{"formula": "bare TiN(100) versus amorphous SiO2 with 4.1 OH per nm²", "case": "initial uptake of tricarbonyl(trimethylenemethane)ruthenium after the inhibitor butylphosphonic acid (100 Pa; a layer with a one-molecule gap in each cell wherever it stays), precursor at 10 Pa", "xc": "transition-state theory on optB88-vdW//r²SCAN+rVV10 (no better than guessing on published processes)", "remark": "r2SCAN+rVV10 missed its lab check on sticking probabilities; first steps on ideal surfaces, not a film's selectivity; one patch of a glass that a learned potential made; the reference surface relaxed to a lower form; the slab has a lower form; this approach missed its lab check on selectivity; uptake on SiO2 may be too high; uptake on TiN(100) may be too low", "log₁₀(r(TiN(100))/r(SiO2)), T = 150 °C": -31.9, "log₁₀(r(TiN(100))/r(SiO2)), T = 250 °C": -25.9, "log₁₀(r(TiN(100))/r(SiO2)), T = 350 °C": -21.8}